compound, case, method, remark, net areal density of Ir atoms added per cycle at 300 °C [atoms/nm²]
thermal ALD of Ir on Ir(211) using Ir(acac)(CO)2 and CH3OH, "doses: 10 Pa for 2 s then 100 Pa for 10 s, with 5 s purges, acac: acetylacetonate", a mean-field microkinetic model on rev-vdW-DF2 (worse than guessing on published processes), "this model missed its lab check; every site acts as a step edge in the model; the precursor already loosens a ligand as it lands; the model has no sink for the precursor's carbon, so any that stays limits growth; no growth of Ir, with solid C favoured; that may be false, as this functional puts deposition too far uphill", 0.00